LAK gives HfZrC2 (P4/mmm) a density of states within about 0.4 eV of the Fermi level of 0.117 states/eV per atom. PBEsol gives a Mn dopant on a Mo site (site 2 of 2) in ordered W0.5Mo0.5N (No. 156) (1 in 8) a density of states within about 0.4 eV of the Fermi level of 0.395 states/eV per atom, a spin polarisation near the Fermi level of 2.65 %, a net spin moment of the cell of 2.477 μB and a largest spin moment on one atom of 2.774 μB. rSCAN gives a W dopant on a Hf site (site 3 of 3) in Hf5ZrN6 (No. 187) (20% W) a density of states within about 0.4 eV of the Fermi level of 0.309 states/eV per atom. optB88-vdW predicts that a Nb dopant on a W site (next to 6 Mo and 2 W) in ordered W0.375Mo0.625 (No. 47) (8.33% Nb) has a density of states within about 0.4 eV of the Fermi level of 0.576 states/eV per atom. LDA predicts that P substituting for S (site 7 of 7) in W2V2S7Te (P3m1) (14.3% P) has a density of states within about 0.4 eV of the Fermi level of 0.637 states/eV per atom, a net spin moment of the cell of 0.001 μB and a largest spin moment on one atom of 0.001 μB. r²SCAN predicts that AlCo (P4/mmm) has a density of states within about 0.4 eV of the Fermi level of 0.370 states/eV per atom, a shear modulus (Hill average) of 134.1 GPa, a Young's modulus (Hill average) of 328.6 GPa, a Poisson's ratio (Hill average) of 0.226, a longitudinal speed of sound in a polycrystal of 7.716 km/s and a transverse speed of sound in a polycrystal of 4.594 km/s. In the lab, AlCo (Pm-3m) shows a Young's modulus of 300 GPa. WC gives RuCo2NiSi8 (No. 8) a density of states within about 0.4 eV of the Fermi level of 0.344 states/eV per atom. PBEsol predicts that Cd substituting for In in In2AuSb3 (Cm) (1 in 10) has a density of states within about 0.4 eV of the Fermi level of 0.491 states/eV per atom. r²SCAN gives an Al dopant on a Ni site in KNi2Se2 (No. 139) (1 in 10) a density of states within about 0.4 eV of the Fermi level of 0.911 states/eV per atom. PBEsol gives a neutral missing Si atom (site 4 of 4) in TiTaSi4 (No. 11) (24-atom cell) a density of states within about 0.4 eV of the Fermi level of 0.323 states/eV per atom. WC gives In substituting for Si in LaMnSi (P4/nmm) (25% In) a density of states within about 0.4 eV of the Fermi level of 1.014 states/eV per atom, a spin polarisation near the Fermi level of -26.38 %, a net spin moment of the cell of 7.776 μB and a largest spin moment on one atom of 2.097 μB. PBEsol predicts that AgCuIn4 (No. 97) has a density of states within about 0.4 eV of the Fermi level of 0.367 states/eV per atom. r²SCAN gives ordered TiSi0.5Ge0.5 (No. 10) (under +1.5% of biaxial strain in the (001) plane (on the ordered crystal's own axes)) a density of states within about 0.4 eV of the Fermi level of 0.556 states/eV per atom. PBE predicts that a Re dopant on a Mo site in rhombohedral MoB2 (12.5% Re) has a density of states within about 0.4 eV of the Fermi level of 0.275 states/eV per atom. r²SCAN+rVV10 gives WN (No. 194) a density of states within about 0.4 eV of the Fermi level of 0.320 states/eV per atom. LAK predicts that Zr5CN4 (R-3m) has a density of states within about 0.4 eV of the Fermi level of 0.285 states/eV per atom. GFN1-xTB (tight binding) predicts that an As dopant on a Se site (site 4 of 4) in NbWS2Se2 (No. 6) (12.5% As) has a density of states within about 0.4 eV of the Fermi level of 0.573 states/eV per atom. LAK predicts that a neutral O interstitial defect in ordered Hf0.5Zr0.5MoSi (No. 26) (24-atom cell) has a density of states within about 0.4 eV of the Fermi level of 0.396 states/eV per atom. AM05 predicts that O substituting for B in CrB (Cmcm) (1 in 12) has a density of states within about 0.4 eV of the Fermi level of 0.686 states/eV per atom. rSCAN gives ordered Si0.5Sn0.5 (No. 156) a density of states within about 0.4 eV of the Fermi level of 0.146 states/eV per atom. revTPSS gives ordered Zr0.5Ti0.5Si2 (No. 22) a density of states within about 0.4 eV of the Fermi level of 0.346 states/eV per atom. AM05 gives an Au dopant on a Ni site in MnP-type NiSi (12.5% Au) a density of states within about 0.4 eV of the Fermi level of 0.329 states/eV per atom. r²SCAN predicts that a Zn dopant on a Ga site (site 2 of 3) in ordered PtAl0.25Ga1.75 (No. 215) (1 in 28) (remark: doubtful) has a density of states within about 0.4 eV of the Fermi level of 0.330 states/eV per atom. LDA predicts that a Sb dopant on a Si site in Ge2SiC (No. 160) (1 in 7) has a density of states within about 0.4 eV of the Fermi level of 0.189 states/eV per atom.